α-cristobalite SiO2(101) with 4.9 single silanols per nm², reaction O-SiHMe2* + NH3 → O-SiMe2(NH2)* + H2 (co-reactant's ligand exchange; following O-H* + SiH2Me2 → O-SiHMe2* + H2; the grafted Si is bonded to one O of the surface), 1.63 nm² cell by r2SCAN+rVV10 -> highest occupied level of the slab relative to the vacuum level after the reaction and removal of any gaseous product -6.91 eV, E_LUMO − E_vac of the slab after reaction, with any gaseous byproduct removed -1.12 eV, outward dipole of the supercell after the reaction and removal of any gaseous by-product, minus that of the pre-reaction surface 0.31 e Å